Simulation summary

crystal, space group, case, method, remark, ionization energy [eV], measured
trigonal S1 Se1 Sn1, P3m1, "two-dimensional (2D) nanosheet, 3 layers", HSE06@PBE, doubtful, 6.4, -
Br3 F3 Sc2, -, "bromine-site selenium in a sheet, 1 in 12", PBE, doubtful, 5.9, -
zincblende AlSb(110) surface, -, 10.8 Å film, r²SCAN, -, 5.1, "ionisation energy 5.22 eV (single crystal, (110) face, 2e+17 carriers per cm³, 300 K, p-type, photoemission threshold)"
GaAlP2, Pmn21, "(100) surface, 3.8 Å film", LDA, -, 6.1, -